DFT (r2SCAN) gives the magnesium cadmium tin sulfide MgCd2Sn2S5 [R-3m] a calculated density of 5.002 g/cc, an avg. NN distance rNN of 2.759 Å, an a-axis length of 3.921 Å, a c lattice constant of 48.38 Å and an avg. NN distance at the S site (6 neighbors) of 2.782 Å.
DFT (r2SCAN) predicts that the scandium tin arsenide Sc6Sn2As [P-62m] has a calculated density of 4.818 g/cc, an avg. NN distance rNN of 2.883 Å, an a-axis length of 7.722 Å, a c lattice constant of 3.885 Å and an average distance from the Sc site to its first coordination shell of 3.184 Å.
DFT (r2SCAN) gives the scandium hafnium nickel silicide ScHfNi4Si2 [Amm2] a calculated density of 7.954 g/cc, an avg. NN distance rNN of 2.395 Å, an a-axis length of 6.460 Å, a b-axis lattice constant of 3.556 Å, a c lattice constant of 9.350 Å and an avg. NN distance at the Ni site (3 neighbors) of 2.317 Å.
DFT-PBEsol predicts that SrY3Mg4 intermetallic [P4/mmm] has a calculated density of 3.306 g/cc, an avg. NN distance rNN of 3.298 Å, an a-axis length of 5.456 Å, a c lattice constant of 7.620 Å and an avg. NN distance at the Y site (8 neighbors) of 3.308 Å.